Simulation summary

DFT-r2SCAN run on LaCo3Ni2 (Cmmm, No. 65) finished: volume = 14.4 Å³/atom
DFT-PBE run on ScGa2 (P6/mmm) finished: bulk modulus = 80 GPa
r²SCAN+rVV10 run on CdAl2Te4 (I222, No. 23) finished: volume = 33.1 Å³/atom
r²SCAN+rVV10 run on CsAuS3 (C2/c) finished: density = 4.86 g/cm³, energy above competing phases = 50 meV/atom, cohesive energy = 3.29 eV/atom
DFT-PBE run on Sr2CuFe2N3 (C2/c, No. 15) finished: energy of formation = -0.48 eV/atom
r²SCAN+rVV10 run on uranium(V) oxide (Cmmm, No. 65) finished: energy of formation = -3.45 eV/atom
DFT-r2SCAN run on RbSrSb (P4/nmm, No. 129) finished: volume = 46.1 Å³/atom
r²SCAN+U run on FeHfO3 (Pnma, No. 62) finished: volume = 10.5 Å³/atom